Calculated properties

| Crystal | Space group | Theory | Mean atomic volume [Å3/atom] |
|---|---|---|---|
| tetragonal Ta4Pt5Pd | #123 | r2SCAN | 16.0 |
| tetragonal Nb4W5Mo | #123 | r2SCAN | 16.6 |
| tetragonal SrHgIn3 | #107 | r2SCAN | 27.9 |
| orthorhombic Sc2GeSe | #69 | r2SCAN | 20.9 |